We ran r2SCAN on trigonal HgCd$_5$S$_4$Te$_2$ in #156 and found that its mass density is 5.552 g/cm^3, its mean nearest-neighbor separation is 2.616 angstrom, its lattice parameter a is 4.327 angstrom, its unit-cell edge length c is 21.14 angstrom and its average Hg-site bond length (4 nearest neighbors) is 2.721 angstrom. We ran TASK on triclinic C$_4$H$_4$Cl$_2$ in #2 (at 6 GPa) and found that its m$_h$* (harmonic average over directions) is 1.766 m0. When cubic NbCo$_2$Si in #225 is calculated with r2SCAN, the net magnetic moment μ is 0.73 μB per atom. When monoclinic V$_3$Te$_2$Se$_4$ in #8 (under uniaxial strain of +2% in the [010] direction) is calculated with r2SCAN+D3(BJ), the density of electronic states g(E) within roughly 0.2 eV on either side of the Fermi level is 0.471 states/eV per atom, the elastic strain energy is 2.395 meV per atom and the uniaxial tensile stress (negative in compression) is 2.081 GPa. When tetragonal CdSc$_2$Zr in #123 is calculated with SevenNet-l3i5 (machine-learned potential), the lowest optical phonon frequency at Γ (imaginary shown as negative) is 60.78 1/cm. We ran GW (G0W0@r2SCAN) on rhombohedral ordered Cd$_{0.25}$Hg$_{0.5}$Zn$_{0.25}$Te in #160 (cell parameters taken from MgHg$_2$ZnTe$_4$) and found that its calculated E$_g$ (direct) is 0.739 eV. We ran PBEsol on monoclinic Pd$_8$SbP$_2$ in #12 and found that its density of electronic states g(E) within roughly 0.4 eV on either side of the Fermi level is 0.379 states/eV per atom, its Hill shear modulus is 40.48 GPa, its VRH Young's modulus is 113.0 GPa, its Poisson's ratio ν$_H$ in the Hill approximation is 0.396, its polycrystalline longitudinal sound velocity is 4.749 km s⁻¹ and its v$_t$ (polycrystal) is 1.973 km s⁻¹. We ran r2SCAN on Ta7Ni6 in R-3m and found that its K$_0$ is 231 GPa. When rhombohedral CaTcF$_6$ in #148 ((0001) biaxial strain, ε = -2%) is calculated with PBEsol, the out-of-plane strain ε$_⊥$ for the (0001) orientation is 3.095 %. When trigonal Sr$_2$In$_6$Ge in #164 is calculated with r2SCAN+SOC, the density of electronic states g(E) within roughly 0.2 eV on either side of the Fermi level is 0.452 states/eV per atom. When orthorhombic BaZnHgGa$_2$ in #44 is calculated with PBEsol, the E$_f$ is -0.39 eV atom⁻¹. When PbTiAs2O8 in C2/m (+4.5% biaxial strain in the (010) plane, other dimensions held) is calculated with MGGAC (remark: doubtful), the electron effective mass is 1.63 m0.